compound	symmetry	system	theory	remark	result
AlB₂	P6/mmm	under uniaxial strain of +2% in the [11-20] direction	optB86b-vdW	-	density of electronic states g(E) within roughly 0.2 eV on either side of the Fermi level 0.125 states/eV per atom; strain energy 5.514 meV per atom; uniaxial stress (tension positive) 10.35 GPa
MgCaGe	P-62m	-	PET-OMat-S (machine-learned potential)	-	ΔEf -0.56 eV/atom
SrGeCl₆	R-3m	-	PET-MAD-S 1.6 (machine-learned potential)	-	elastic stiffness c44 12.64 GPa; VRH Poisson's ratio 0.275; longitudinal acoustic velocity (polycrystalline average) 3.134 km s⁻¹; shear sound speed (polycrystalline) 1.747 km s⁻¹; Debye temperature derived from elastic moduli 187.5 K
ZnCr₄Mo	F-43m	-	PET-OMat-S (machine-learned potential)	without LO-TO splitting	highest phonon wavenumber at q = 0 (without LO–TO splitting) 387 cm^-1
IrSeBr	Pmmn	-	MACE-MPA-0+D3(BJ) (machine-learned potential)	doubtful: it relaxed to a cell whose proportions differ from the given one's by over 8%	V/N 22.8 Å3/atom
Cs₂SCl₂Br₄	I4/mmm	-	HLE16	-	computed minimum direct band gap 2.286 eV
C₂₄H₁₈NPS	P-1	pressure: 1 GPa	DFT (LDA)	-	hole effective mass (harmonic mean over directions) 3.613 m₀
Al₄Hf₂Y	I4/mmm	+1.6% biaxial strain parallel to (001)	HSE12s	-	computed band gap Eg 0.00 eV